DFT results

r2SCAN+rVV10 gives tetragonal Ag2ZnGeTe4 (#82) a stiffness coefficient c16 of -0.3 GPa.
r²SCAN gives tetragonal V4CrMn3 (#123) a stiffness coefficient c11 of 237 GPa, a stiffness coefficient c12 of 27.2 GPa, a stiffness coefficient c13 of 23.5 GPa, a stiffness coefficient c33 of 276 GPa, a stiffness coefficient c44 of 70.1 GPa and a stiffness coefficient c66 of 71.4 GPa.
r2SCAN+rVV10 gives monoclinic La4GeSeS2 (#10) a stiffness coefficient c44 of 61.8 GPa, a stiffness coefficient c55 of 61.5 GPa, a stiffness coefficient c66 of 45.0 GPa, a stiffness coefficient c15 of -25.8 GPa, a stiffness coefficient c25 of 23.8 GPa and a stiffness coefficient c35 of 0.0 GPa.
r²SCAN predicts that CaAg6Ga2 (P4/mmm) has a stiffness coefficient c11 of 96.0 GPa, a stiffness coefficient c12 of 65.3 GPa, a stiffness coefficient c13 of 75.5 GPa, a stiffness coefficient c33 of 109 GPa, a stiffness coefficient c44 of 43.0 GPa and a stiffness coefficient c66 of 29.2 GPa.
r²SCAN predicts that CdSbS2Cl (Pnma) has a stiffness coefficient c11 of 48.8 GPa, a stiffness coefficient c12 of 31.9 GPa, a stiffness coefficient c13 of 23.8 GPa, a stiffness coefficient c22 of 85.4 GPa, a stiffness coefficient c23 of 24.0 GPa and a stiffness coefficient c33 of 45.5 GPa.
r²SCAN gives CaAgBiS3 (P21/m) a stiffness coefficient c44 of 11.3 GPa, a stiffness coefficient c55 of 21.9 GPa, a stiffness coefficient c66 of 31.0 GPa, a stiffness coefficient c15 of -6.5 GPa, a stiffness coefficient c25 of -0.2 GPa and a stiffness coefficient c35 of -6.7 GPa.
r²SCAN gives monoclinic Ba5Pt2Zn5 (#12) a stiffness coefficient c44 of 13.4 GPa, a stiffness coefficient c55 of 10.2 GPa, a stiffness coefficient c66 of 13.6 GPa, a stiffness coefficient c15 of 3.1 GPa, a stiffness coefficient c25 of 1.1 GPa and a stiffness coefficient c35 of 1.9 GPa.
r²SCAN predicts that fluorite-type PtAl2 has a stiffness coefficient c11 of 192 GPa, a stiffness coefficient c12 of 118 GPa and a stiffness coefficient c44 of 49.9 GPa.